{"formula": "Al(EtCp)(CH3)2 adsorbed on Al/Ir-terminated IrAl(110)", "xc": "rev-vdW-DF2", "smallest bond length between Al of the adsorbate and Ir of the surface [Å]": 2.48, "shortest adsorbate-surface Al-Al bond length [Å]": 2.59, "smallest bond length between C of the adsorbate and Ir of the surface [Å]": 2.21, "smallest bond length between C of the adsorbate and Al of the surface [Å]": 2.29, "longest Al-C bond length in the adsorbate [Å]": 2.38, "longest intra-adsorbate C-C bond length [Å]": 1.53}